crystal  space group  functional  remark  ΔEf [eV atom⁻¹]
La6HfSc2  Immm, No. 71  PET-OMat-S (machine-learned potential)  -  0.12
HfSnS2Te2  P2/m, No. 10  rev-vdW-DF2  -  -0.70
HfSnPtSe6  Cm  DFT (LDA)  doubtful: it includes the strain energy of another functional's geometry  -0.65
Ca3Ag2AuPSb2  Amm2, No. 38  DFT-PBEsol  -  -0.73
In3Ga2ScN6  Pmm2, No. 25  MACE-MPA-0 (machine-learned potential)  -  -0.39
Ba3SrSn2O8  Amm2, No. 38  DFT-r2SCAN  -  -2.65
Ta3WMo2  Cmmm, No. 65  r2SCAN+SOC  -  -0.09
Rb2K2AuBr2Cl  P2/m, No. 10  rVV10  doubtful: it includes the strain energy of another functional's geometry  -1.60
Ru2TaNbC3  P-1, No. 2  DFT-HSE06  -  -0.23
Hf3Ti4N7  I4mm, No. 107  rev-vdW-DF2  doubtful: it includes the strain energy of another functional's geometry  -1.93
Cr2Pd2AgAu3  Fmmm, No. 69  DFT-r2SCAN  -  -0.12
Na3InSb2  P21/c, No. 14  r2SCAN+rVV10  -  -0.51
Ba2CoB2O6  C2/m, No. 12  DFT-HSE06  not the ground state  -2.61
Ir16NiPt  C2/m, No. 12  MACE-MPA-0 (machine-learned potential)  -  0.02
IrCo2Al4  Cmmm, No. 65  DFT-PBEsol  -  -0.62
SrTa4O11  P6322, No. 182  r2SCAN+D3(BJ)  -  -3.23
NiRh7Pd2  C2  MACE-MPA-0 (machine-learned potential)  -  0.06
Mn4Co8Zn3In  Pm-3m  MACE-MPA-0 (machine-learned potential)  -  0.01
Ag2In3  C2/m, No. 12  DFT-HSE06  doubtful: it includes the strain energy of another functional's geometry  -0.01
Mn8Os2SiGe  C2/m  r2SCAN+rVV10  doubtful: it includes the strain energy of another functional's geometry  -0.01
MoCu5  R32, No. 155  DFT-r2SCAN  doubtful: it includes the strain energy of another functional's geometry  0.32
AgCl4  C2/m  r2SCAN+D3(BJ)  -  -0.32
Hf2IrSi2  Immm  DFT-PBEsol  -  -0.99
Li2AcBS4  I-42m, No. 121  DFT-HSE06  -  -1.49